Computed values

| Crystal | Symmetry | Method | c44 [GPa] | Poisson's ratio (Voigt–Reuss–Hill average) | Longitudinal sound speed in the polycrystalline material [km/s] | Polycrystalline shear wave velocity [km/s] | Debye temperature from elastic wave velocities [K] |
|---|---|---|---|---|---|---|---|
| NaAl2TaO6 | R-3 | MACE-MPA-0 (machine-learned potential) | 27.98 | 0.317 | 6.361 | 3.292 | 487.9 |